First-principles data

1. Sc3In3SnSe8 (space group R-3m): MACE-MPA-0 (machine-learned potential) bulk modulus 32 GPa
2. Al3Pt7 (space group C2/m): MACE-MPA-0 (machine-learned potential) volume 15.0 Å³ per atom
3. Pt2S4Se2Sn (space group P3m1), (0001) in-plane biaxial strain of +1.5%, no out-of-plane cell relaxation: PET-MAD-S 1.6+D3(BJ) (machine-learned potential) energy relative to the unstrained cell 5.735 meV/atom, mean in-plane stress, positive in tension 2.915 GPa
4. CoMnPtV (space group Pmmm): mBEEF (remark: doubtful) net moment 0.68 μB per atom
5. N6SSb4 (space group Pnnm): SevenNet-0 (machine-learned potential) energy of formation 0.82 eV per atom
6. AsGeLa4Se2 (space group P2/m): PET-OMat-S (machine-learned potential) (remark: without LO-TO splitting) top optical phonon 169 cm⁻¹
7. AuGa3Ge2Sc3 (space group P-62m): HSE06 bulk modulus 93 GPa
8. AsFePd (space group P4/nmm): r2SCAN-L net moment 0.36 μB per atom
9. Cd5OTe4 (space group I-4m2), -2.4% uniaxial strain parallel to [001]: HSE06 computed band gap 1.30 eV
10. Co6MoTi (space group P-6m2), P = 8 GPa: PBEsol density of states within about 0.2 eV of the Fermi level 0.890 states/eV per atom
11. Li3Mg (space group Pm-3m), same cell size and shape as MgGa3: PBEsol lowest optical phonon at the zone centre (negative if imaginary) 236.9 cm⁻¹
12. BiCrS2 (space group C2/m): r2SCAN+rVV10 net moment 0.00 μB per atom
13. ordered Ta0.5Nb0.5Co2 (space group P-3m1), P-3m1-type order, 38% pairs of dissimilar atoms: HSE12s (remark: doubtful: it includes the strain energy of another functional's geometry) energy relative to the P63mc order 7.081 meV/atom
14. double perovskite Cs2AgAsCl6 (space group Fm-3m): MS-B86bl computed band gap 1.52 eV
15. Pb4SSe2Te (space group P4/mmm): r2SCAN mean electron mass 0.15 electron masses
16. Ca2NbN3 (space group C2/c), -3% biaxial strain in the (010) plane: HSE06 computed band gap 3.12 eV